Computed values

When ZrTaPd14 in P4/mmm, tetragonal is calculated with r2SCAN, the Ta–Pd nearest-neighbor distance is 2.74 Å, the shortest Pd–Pd distance is 2.76 Å and the Zr–Pd nearest-neighbor distance is 2.77 Å.
We ran r2SCAN on La2Cr2C3 in C2/m, monoclinic and found that its Cr–C nearest-neighbor distance is 1.87 Å and its La–C nearest-neighbor distance is 2.61 Å.